Simulation summary

When HfTiGe in P-62m is calculated with PBEsol+DMFT, the largest long-lived d-shell local moment in the paramagnetic state is 0.118 μB, the largest instantaneous d-electron local moment is 1.633 μB and the mass enhancement factor is 1.113.
When Co7Si in Fm-3m, No. 225 is calculated with PBEsol+DMFT, the largest long-lived d-shell local moment in the paramagnetic state is 0.654 μB and the largest instantaneous d-electron local moment is 1.611 μB.
We ran PBEsol+DMFT on VCr2Fe6 in Immm and found that its largest long-lived d-shell local moment in the paramagnetic state is 1.809 μB and its largest instantaneous d-electron local moment is 2.353 μB.
When RuSc2LiO6 in P2_1/c, No. 14 is calculated with PBEsol+DMFT (remark: not the ground state), the largest long-lived d-shell local moment in the paramagnetic state is 2.346 μB and the largest instantaneous d-electron local moment is 2.663 μB.
When the P_N defect in FeTi3N in Cmcm, No. 63 (1 in 6) is calculated with PBEsol+DMFT, the largest long-lived d-shell local moment in the paramagnetic state is 0.286 μB and the largest instantaneous d-electron local moment is 1.814 μB.
We ran PBEsol+DMFT on IrFeTiHf in F-43m, No. 216 and found that its largest long-lived d-shell local moment in the paramagnetic state is 0.948 μB and its largest instantaneous d-electron local moment is 1.875 μB.
When a 2D form of TlRuOCl4 is calculated with PBEsol+DMFT, the largest long-lived d-shell local moment in the paramagnetic state is 0.131 μB and the largest instantaneous d-electron local moment is 1.604 μB.
When a (010)-oriented surface of MoTa2N3 in Pmc2_1, No. 26 (8.9 Å film) is calculated with PBEsol+DMFT, the largest long-lived d-shell local moment in the paramagnetic state is 0.103 μB, the largest instantaneous d-electron local moment is 1.687 μB and the mass enhancement factor is 1.030.
When a (001)-oriented surface of Ti6C2O in P4_2/mnm, No. 136 (9.2 Å film) is calculated with PBEsol+DMFT, the largest long-lived d-shell local moment in the paramagnetic state is 0.323 μB, the largest instantaneous d-electron local moment is 1.613 μB and the mass enhancement factor is 1.300.
When the Zr_Nb defect (4-fold site) in Nb5SrO8 in P4/m, No. 83 (1 in 10) is calculated with PBEsol+DMFT, the largest long-lived d-shell local moment in the paramagnetic state is 0.061 μB and the largest instantaneous d-electron local moment is 1.541 μB.
We ran PBEsol+DMFT on D022 NbAl3 in I4/mmm and found that its largest long-lived d-shell local moment in the paramagnetic state is 0.023 μB and its largest instantaneous d-electron local moment is 1.700 μB.
When Os substituting for Ru in YRu4P2 in P42/mnm (1 in 16) is calculated with PBEsol+DMFT, the largest long-lived d-shell local moment in the paramagnetic state is 0.137 μB and the largest instantaneous d-electron local moment is 1.520 μB.
We ran PBEsol+DMFT on a (10-11)-oriented surface of RuKO3 in R-3m, No. 166 (4.5 Å film) and found that its largest long-lived d-shell local moment in the paramagnetic state is 0.743 μB and its largest instantaneous d-electron local moment is 1.654 μB.
When the Ni_Al defect in D0c AlPt3 (25% Ni) is calculated with PBEsol+DMFT, the largest long-lived d-shell local moment in the paramagnetic state is 0.617 μB and the largest instantaneous d-electron local moment is 1.091 μB.
When the v_Pt[0] defect (site 1 of 3) in Pt3V2Se5Te5 in P1, No. 1 (30-atom cell) is calculated with PBEsol+DMFT, the largest long-lived d-shell local moment in the paramagnetic state is 1.373 μB and the largest instantaneous d-electron local moment is 2.137 μB.
We ran PBEsol+DMFT on Pt4Co3W2 in C2/m, No. 12 and found that its largest long-lived d-shell local moment in the paramagnetic state is 0.738 μB, its largest instantaneous d-electron local moment is 1.561 μB and its mass enhancement factor is 1.723.
We ran PBEsol+DMFT on AlCuAuMn in F-43m, No. 216 and found that its largest long-lived d-shell local moment in the paramagnetic state is 3.493 μB and its largest instantaneous d-electron local moment is 3.632 μB.
When C38-type manganese aluminum germanide is calculated with PBEsol+DMFT, the largest long-lived d-shell local moment in the paramagnetic state is 1.843 μB and the largest instantaneous d-electron local moment is 2.509 μB.
We ran PBEsol+DMFT on KMnF4 in P21/c and found that its largest long-lived d-shell local moment in the paramagnetic state is 3.926 μB and its largest instantaneous d-electron local moment is 3.976 μB.
When nickel monoxide (NiO) in R-3m, No. 166 is calculated with PBEsol+DMFT, the largest long-lived d-shell local moment in the paramagnetic state is 1.878 μB and the largest instantaneous d-electron local moment is 1.908 μB.
When the (001) surface of HfVO4 in P21/c (4.9 Å film) is calculated with PBEsol+DMFT, the largest long-lived d-shell local moment in the paramagnetic state is 0.963 μB and the largest instantaneous d-electron local moment is 1.582 μB.
When Pd2TeSe6 in P-31m, No. 162 is calculated with PBEsol+DMFT, the largest long-lived d-shell local moment in the paramagnetic state is 0.063 μB, the largest instantaneous d-electron local moment is 0.927 μB and the mass enhancement factor is 1.042.
When the W_Co defect in AlCoMn2 in F-43m, No. 216 (12.5% W) is calculated with PBEsol+DMFT, the largest long-lived d-shell local moment in the paramagnetic state is 3.240 μB and the largest instantaneous d-electron local moment is 3.475 μB.
We ran PBEsol+DMFT on Ag2Cr2TiSe6 in P-31m and found that its largest long-lived d-shell local moment in the paramagnetic state is 3.256 μB and its largest instantaneous d-electron local moment is 3.464 μB.
When CoTi4 in I4/m, No. 87 is calculated with PBEsol+DMFT, the largest long-lived d-shell local moment in the paramagnetic state is 0.208 μB, the largest instantaneous d-electron local moment is 1.669 μB and the mass enhancement factor is 1.242.
When GaV3N in Cmcm, No. 63 is calculated with PBEsol+DMFT, the largest long-lived d-shell local moment in the paramagnetic state is 0.272 μB, the largest instantaneous d-electron local moment is 1.872 μB and the mass enhancement factor is 1.373.
When the Sb_Ti defect in D022 titanium trialuminide in I4/mmm, No. 139 (20% Sb) is calculated with PBEsol+DMFT, the largest long-lived d-shell local moment in the paramagnetic state is 0.122 μB and the largest instantaneous d-electron local moment is 1.669 μB.
We ran PBEsol+DMFT on AgPd4Sr in F-43m, No. 216 and found that its largest long-lived d-shell local moment in the paramagnetic state is 0.054 μB and its largest instantaneous d-electron local moment is 0.586 μB.
When the Nb_Pb defect in galena (lead sulphide) (1 in 16) is calculated with PBEsol+DMFT, the largest long-lived d-shell local moment in the paramagnetic state is 2.830 μB and the largest instantaneous d-electron local moment is 3.008 μB.
When the V_Pt[0] defect in Al2Cu2PtIrTi2 in P-4m2, No. 115 (32-atom cell) is calculated with PBEsol+DMFT, the largest long-lived d-shell local moment in the paramagnetic state is 0.165 μB and the largest instantaneous d-electron local moment is 1.600 μB.
We ran PBEsol+DMFT on Co4ScY3Mg6 in Cm, No. 8 and found that its largest long-lived d-shell local moment in the paramagnetic state is 0.282 μB, its largest instantaneous d-electron local moment is 1.439 μB and its mass enhancement factor is 1.336.
We ran PBEsol+DMFT on Ag3Ti2 in P4/nmm, No. 129 and found that its largest long-lived d-shell local moment in the paramagnetic state is 0.632 μB, its largest instantaneous d-electron local moment is 1.785 μB and its mass enhancement factor is 1.647.